Computed values

| Crystal | Space group | System | Functional | Remark | Result | observed |
|---|---|---|---|---|---|---|
| PtSSe | - | two-dimensional crystal | RPBE | doubtful | ionization energy 6.1 eV | - |
| B20 MnSi | P213 | (001) surface, 9.0 Å film | GGA-PBE | - | surface energy 2.1 J m⁻² | - |
| MoGeSi | Pnma | - | GGA-PBEsol | - | length of lattice vector a 6.199 angstrom; unit-cell edge length b 3.365 angstrom; unit-cell parameter c 8.488 angstrom; ρ$_{calc}$ 7.378 g/cc; avg. NN distance r$_{NN}$ 2.535 angstrom; separation of the closest pair of atoms 2.512 angstrom | - |
| alpha-cristobalite SiO$_{2}$(001) surface | P4$_{3}$2$_{1}$2 | slab thickness = 7.1 Å | HSE06@PBE | - | calculated band-gap energy 5.4 eV | bulk SiO2 (phase not stated): band gap = 9.0 eV (indirect) |